Simulation summary

Ba1 Cu1 Sn3 (I4mm), lattice fixed to that of BaPdSn₃ | PBEsol | calculated band gap: 0.0 eV
Ge3 Si1 Ta4 Zr4 (Pm) | HSE06 | calculated band gap: 0.0 eV
Cd4 Ge1 O8 Si1 (P2/m) | GW (G0W0@r2SCAN) | calculated band gap: 2.2 eV
Hg5 S2 Te4 Zn1 (P3m1) | TASK | calculated band gap: 0.0 eV
Pb3 S6 Te2 Zn5 (P3m1) | HSE06 (remark: doubtful: so small a gap may close between the k-points) | calculated band gap: 0.1 eV
Cu2 Lu1 O4 (I4₁/a) | r²SCAN | calculated band gap: 0.0 eV
O6 Si2 Ti1 (C222), at a pressure of 5 GPa | r2SCAN0 | calculated band gap: 7.4 eV
Co1 Ni6 W1 (Fmmm) | HSE06 | calculated band gap: 0.0 eV